Calculated properties

[r²SCAN + spin-orbit coupling] monoclinic LaBi5O9 (Cm), holes: Seebeck coefficient at 900 K (doping 1e+18 per cm³) = 736 μV/K, Seebeck coefficient at 900 K (doping 1e+19 per cm³) = 540 μV/K, Seebeck coefficient at 900 K (doping 1e+20 per cm³) = 340 μV/K, Seebeck coefficient at 900 K (doping 1e+21 per cm³) = 132 μV/K
[HSE06 + spin-orbit coupling] tetragonal Cu3NbO4 (I-42m), holes: Seebeck coefficient at 900 K (doping 1e+18 per cm³) = 692 μV/K, Seebeck coefficient at 900 K (doping 1e+19 per cm³) = 657 μV/K, Seebeck coefficient at 900 K (doping 1e+20 per cm³) = 461 μV/K, Seebeck coefficient at 900 K (doping 1e+21 per cm³) = 263 μV/K